ωB97M-V//ωB97X-D3(BJ) predicts that gaseous Cu(PH3) (name: (phosphine)copper) has a contribution of copper 4s atomic orbitals to the molecular orbital holding the excess electron in the dissociated anion of 97 % and an excess-electron orbital RMS radius, dissociated anion of 2.3 Å.